First-principles data

r²SCAN+rVV10 shifted to the HSE06 gap predicts that RbK₂BiCl₆ (#146) has a n(0) of 1.71, an optical dielectric constant of 2.92, a RI at 589 nm of 1.75, a long-wavelength Δn of 0.009, a birefringence Δn at 589 nm of 0.010 and an Abbe's number of 25.